First-principles data

According to DFT (PBE), Ti7NiSi8 (Cm) has an a of 9.923 Å, a lattice constant b of 7.226 Å, a c-axis length of 6.575 Å, a density of 4.356 g cm⁻³, a mean NN distance of 2.465 Å and a cell angle beta (conventional cell) of 90.06 °. At the DFT (PBE) level, NbSi7C8 (P3m1) shows a near-Fermi-level density of states (DOS, window half-width ≈ 0.4 eV) of 0.125 states/eV per atom. At the MACE-MPA-0 (machine-learned potential) level, L12 PdAu3 shows a speed of sound (longitudinal, polycrystalline) of 3.332 km/s, a polycrystalline transverse sound velocity of 1.412 km/s and a Debye temperature derived from elastic moduli of 183.6 K. According to DFT (PBEsol), In2GeSiO7 (Cm) has a minimum first-shell coordination distance d_min of Ge of 1.750 Å and a longest center-to-vertex distance in the Ge coordination polyhedron of 1.761 Å. According to DFT (PBEsol), Ga5AlN6 (Cm) (+2.4% biaxial strain in the (010) plane) has a hole effective mass mh* harmonically averaged over directions of 0.379 m₀, an E(ε) − E(0) of 15.99 meV atom⁻¹ and an average in-plane stress (tensile positive) of 9.375 GPa. At the DFT (PBEsol) level, Nb2WMoO8 (C2/m) shows a near-Fermi-level density of states (DOS, window half-width ≈ 0.4 eV) of 0.473 states/eV per atom, a DOS spin polarization near EF of -1.82 % and a largest local magnetic moment (spin contribution) of 0.412 μ_B. At the DFT (LDA) level, CdSn3O4 (P4mm) (on the lattice of MgSn3O4) (remark: doubtful: the gap is so narrow that the bands may be inverted) shows a hole effective mass mh* harmonically averaged over directions of 0.764 m₀. At the PET-OMat-S (machine-learned potential) level, InAlN2 (Pmc21) (+0.8% biaxial strain in the (001) plane) shows an atomic volume of 13.2 A^3/atom. At the DFT (PBEsol) level, TaNbC (P3m1) (-1.5% biaxial strain in the (11-20) plane) shows an a of 3.074 Å, a c-axis length of 4.860 Å, a density of 11.79 g cm⁻³, a mean NN distance of 2.150 Å, a minimum first-shell coordination distance d_min of Ta of 2.147 Å and a longest center-to-vertex distance in the Ta coordination polyhedron of 2.174 Å. According to DFT (PBEsol), RuCo3Si4 (R3) has a near-Fermi-level density of states (DOS, window half-width ≈ 0.2 eV) of 0.625 states/eV per atom, a DOS spin polarization near EF of -32.68 % and a largest local magnetic moment (spin contribution) of 0.253 μ_B. At the PET-OMat-S+D3(BJ) (machine-learned potential) level, In6WO12 (R-3) (+1.5% biaxial strain in the (0001) plane) shows an E(ε) − E(0) of 4.086 meV atom⁻¹ and an average in-plane stress (tensile positive) of 3.361 GPa. At the DFT (PBEsol) level, Zr3SiO8 (P-43m) (+3.6% uniaxial strain along [110]) shows an E(ε) − E(0) of 9.477 meV atom⁻¹ and a uniaxial stress (tension positive) of 8.067 GPa. Experiment gives unstrained Al2O3 (phase not stated) a band gap of 8.8 eV (approximate). According to DFT (PBE), kappa-alumina (+4.5% shear strain between [001] and [010]) has a calculated band-gap energy of 4.81 eV. At the DFT (PBEsol) level, Fe3CoNi2 (Pmmm) shows a magnetization M of 1.77 Bohr magnetons per atom. According to HSE06@PBE, Te2MoO9 (P-3m1) has a calculated band-gap energy of 1.99 eV. According to DFT (r2SCAN), Ti3Mo3C2O4 (P-3m1) has a heat of formation of -1.10 eV per atom.